Calculated properties

DFT (PBEsol) gives Cu1 K1 O1 (I4/mmm) an electron band mass of 0.54 m_0. PBE+D3(BJ) predicts that InGaAl2O6 (R3) has an electron band mass of 0.30 m_0. DFT (PBE) predicts that Hf1 O6 Sn2 Zr1 (P4/mmm) (remark: doubtful) has an electron band mass of 0.26 m_0. DFT (r2SCAN) gives HfZrO4 (P21212) an electron band mass of 1.52 m_0.